When an ordered monolayer of the carboxylic acid C5H10O2 (R-COOH → RCOO* + ½ H2, R = butyl) on clean Cu(111) (grafting density 4.55 molecules/nm², 1 per simulation cell) is calculated with r2SCAN+rVV10 on rev-vdW-DF2 geometries (remark: not checked against measurements), the reaction energy per molecule relative to the uncoated surface and gas-phase molecules (negative = favorable) is -1.10 eV and the substrate work function before coating is 4.94 eV.

We ran rev-vdW-DF2 on an ordered monolayer of the alkyne C12H5F17 (R-C≡CH → RCC* + ½ H2, R = 1H,1H,2H,2H-perfluorodecyl) on clean W(110) (grafting density 2.83 molecules/nm², 1 per simulation cell) (remark: not checked against measurements) and found that its reaction energy per molecule relative to the uncoated surface and gas-phase molecules (negative = favorable) is -4.39 eV, its area-normalised energy of reaction between the uncoated substrate and the vapour (negative when exothermic) is -12.4 eV/nm² and its substrate work function before coating is 5.08 eV.

When an ordered monolayer of the carboxylic acid C13H26O2 (R-COOH → RCOO* + H*, R = dodecyl, H* on a surface anion) on adsorbate-free α-Al2O3(0001) (grafting density 2.56 molecules/nm², 1 per simulation cell) is calculated with rev-vdW-DF2 (remark: not checked against measurements), the reaction energy per molecule relative to the uncoated surface and gas-phase molecules (negative = favorable) is -3.06 eV and the area-normalised energy of reaction between the uncoated substrate and the vapour (negative when exothermic) is -7.8 eV/nm².